Calculated properties

Pb6Se5Te (P-6m2); DFT (PBEsol); mean electron mass 0.21 m_e
B4NP3 (R3m); DFT (PBE) (remark: doubtful); mean electron mass 0.33 m_e